Simulation summary

With RPBE, we obtain for the B4 Gd2 Ru5(0 1 0) surface (Fmmm, no. 69) a RPBE adsorption energy of N of -1.33 eV.
Calculations on the (131) surface of CeNiGa2 (Cmmm) with RPBE yield a RPBE adsorption energy of N of -1.16 eV.
With RPBE, we obtain for the (110) surface of EuCu (Pm-3m) a RPBE adsorption energy of N of -0.46 eV.
With RPBE, we obtain for the C1 Ca1 Nd2 Sn1(1 0 0) surface (P4/mmm, no. 123) a RPBE adsorption energy of N of -1.38 eV.
Calculations on the Ca2 Zn1(0 0 1) surface (I4/mmm, no. 139) with RPBE yield a RPBE adsorption energy of N of -0.42 eV.
Calculations on the (101) surface of YbPtSi (Pnma) with RPBE yield a RPBE adsorption energy of N of -0.75 eV.